DFT results

Formula	Case	Method	Remark	Elastic constant C44 [GPa]	Elastic constant C55 [GPa]	Elastic constant C66 [GPa]
Hf0.5Zr0.5O2 (polar orthorhombic Pca2₁) doped with Dy on 6.25% of the cation sublattice and charge-balanced by vacancies on 1.56% of O sites	stress-free, one Hf15Zr15Dy2O63 SQS, monodomain, 1 = long axis, 3 = polarization direction with fluorite as the nonpolar reference	r²SCAN	not checked against measurements	85	77	113
V-doped polar orthorhombic (Pca2_1) Hf0.5Zr0.5O2 with V on 12.5% of the cation sites and compensating vacancies on 3.12% of the cation sites	stress-free, one Zr14Hf13V4O64 SQS, monodomain, 1 = long axis, 3 = polarization direction with fluorite as the nonpolar reference	GGA-PBEsol	not checked against measurements	55	25	70
Hf0.5Zr0.5O2 (polar orthorhombic Pca2₁) doped with Be on 3.12% of the cation sublattice and charge-balanced by vacancies on 1.56% of O sites	(111)-oriented film, ε = +2% (biaxial), one Zr16Hf15BeO63 special quasirandom structure, monodomain, x1 along the long cell axis, x3 along P referenced to fluorite	r2SCAN+rVV10	not checked against measurements	76	58	95
ZrO2 (polar orthorhombic Pca2₁) doped with Y on 6.25% of the cation sublattice and charge-balanced by vacancies on 1.56% of O sites	(111)-oriented film, ε = +1% (biaxial), one Zr30Y2O63 special quasirandom structure, monodomain, x1 along the long cell axis, x3 along P referenced to fluorite	r2SCAN+rVV10	not checked against measurements	78	68	103
polar orthorhombic (Pca21) HfO2 with Dy on 12.5% of the cation sites and compensating vacancies on 3.12% of the O sites	stress-free, one quasi-random Hf28Dy4O62 cell, single domain, axis 1 the long one and 3 along the polarization as counted from fluorite	LDA	not checked against measurements	76	66	105
HfO2 (polar orthorhombic Pca2₁) doped with La on 18.8% of the cation sublattice and charge-balanced by vacancies on 4.69% of O sites	stress-free, one Hf26La6O61 SQS, monodomain, 1 = long axis, 3 = polarization direction with fluorite as the nonpolar reference	GGA-PBEsol	not checked against measurements; the polar phase is strongly distorted	74	66	68
ZrO2 in the polar orthorhombic Pca2_1 structure with La replacing 6.25% and Si replacing 3.12% of the cations, charge-balanced by vacancies on 1.56% of the O sites	stress-free, one Zr29La2SiO63 SQS, monodomain, 1 = long axis, 3 = polarization direction with fluorite as the nonpolar reference	r²SCAN	not checked against measurements; the polar phase is strongly distorted	34	42	72
Hf0.5Zr0.5O2 (polar orthorhombic Pca2₁) doped with Ca on 3.12% of the cation sublattice and charge-balanced by vacancies on 1.56% of O sites	(111)-oriented film, ε = +1% (biaxial), one Zr16Hf15CaO63 special quasirandom structure, monodomain, x1 along the long cell axis, x3 along P referenced to fluorite	GGA-PBEsol	not checked against measurements	78	73	107
polar orthorhombic (Pca21) ZrO2 with Ni on 9.38% of the cation sites and compensating vacancies on 4.69% of the O sites	stress-free, one quasi-random Zr29Ni3O61 cell, single domain, axis 1 the long one and 3 along the polarization as counted from fluorite	r2SCAN+rVV10	not checked against measurements	54	64	78
polar orthorhombic (Pca21) Hf0.5Zr0.5O2 with La on 6.25% of the cation sites, compensating vacancies on 1.56% of the O sites and uncompensated vacancies on 3.12% of the O sites	stress-free, one quasi-random Hf15Zr15La2O61 cell, single domain, axis 1 the long one and 3 along the polarization as counted from fluorite	r2SCAN+rVV10	not checked against measurements	88	81	112
polar orthorhombic (Pca21) HfO2 with Mg on 3.12% of the cation sites and compensating vacancies on 1.56% of the O sites	(001) film at -2% biaxial strain, one quasi-random Hf31MgO63 cell, single domain, axis 1 the long one and 3 along the polarization as counted from fluorite	r2SCAN+rVV10	not checked against measurements	95	102	146
polar orthorhombic (Pca21) Hf0.5Zr0.5O2 with Ge on 3.12% of the cation sites and uncompensated vacancies on 3.12% of the O sites	stress-free, one quasi-random Zr16Hf15GeO62 cell, single domain, axis 1 the long one and 3 along the polarization as counted from fluorite	LDA	not checked against measurements	85	89	121